First-principles data

half-Heusler ZrRhSb, (210) facet by r2SCAN+rVV10 (remark: may be polar) -> surface formation energy 2.11 J/m2
Sc₅Pt₉Si₇ (P6̄), (123̄1) facet by r²SCAN -> surface formation energy 1.71 J/m2
YPdSb (F4̄3m), (210) facet by r2SCAN+rVV10 -> surface formation energy 1.46 J/m2
ErPtSi (Pnma), (210) facet by r²SCAN -> surface formation energy 1.56 J/m2
TmPt₂Si₂ (I4/mmm), (102) facet by r²SCAN -> surface formation energy 1.33 J/m2
orthorhombic platinum monosilicide (Pnma), (111) facet by r²SCAN -> surface formation energy 1.35 J/m2
NbRuSb (F4̄3m), (210) facet by r2SCAN+rVV10 -> surface formation energy 2.43 J/m2
ScPt₂Si (Cmcm), (130) facet by r²SCAN -> surface formation energy 1.59 J/m2
LuPt₂Si (Pnma), (301) facet by r²SCAN -> surface formation energy 1.65 J/m2